DFT results

At the r2SCAN+rVV10 level, the reaction SiH3CH3(g) → SiH2CH3* + H* (dissociative adsorption) at the two atoms of one dimer (bare Si and bare Si) on clean Si(001)-2x1 with its in-plane lattice constant changed by +1.5% (2.44 nm² simulation cell) (remark: this method missed its lab check on barriers) shows an activation energy with respect to the adsorbed reactant of 0.23 eV, an E$_{TS}$ relative to separated reactants of -0.35 eV and an energy barrier of the reverse step of 2.02 eV.
According to HSE06-D3(BJ)//r2SCAN+rVV10 with a CCSD(T) cluster correction, the etch step (*O)3Si(OH) + HF(g) → (*O)3SiF + H2O(g) (HF replacing OH) on a-SiO$_2$ with 2.1 OSiMe3/nm² and 2.1 OH/nm² (Si center with Si-O distances of 1.60, 1.61, 1.62 and 1.65 Å before reaction, 1.62 Å bond cleaved, 1.45 nm² simulation cell) (remark: r2SCAN+rVV10 missed its lab check on barriers; one patch of a glass that a learned potential made; one site of one small amorphous model) has a reaction barrier measured from the adsorbed initial state of 1.33 eV, a TS energy relative to isolated reactants of 0.88 eV and a reverse barrier height measured from the adsorbed product state of 1.51 eV.